* MoNi5Pt6 (Cmmm): r2SCAN orbital-resolved DOS at E<sub>F</sub> for Mo 4d (eV⁻¹ per Mo atom) 0.70, orbital-resolved DOS at E<sub>F</sub> for Ni 3d (eV⁻¹ per Ni atom) 1.29, orbital-resolved DOS at E<sub>F</sub> for Pt 5d (eV⁻¹ per Pt atom) 0.54
* Ag<sub>2</sub>GeMgSr (Imm2): r2SCAN orbital-resolved DOS at E<sub>F</sub> for Sr 4d (eV⁻¹ per Sr atom) 0.58, orbital-resolved DOS at E<sub>F</sub> for Ag 4d (eV⁻¹ per Ag atom) 0.063, orbital-resolved DOS at E<sub>F</sub> for Ge 4s (eV⁻¹ per Ge atom) 0.035, orbital-resolved DOS at E<sub>F</sub> for Ge 4p (eV⁻¹ per Ge atom) 0.75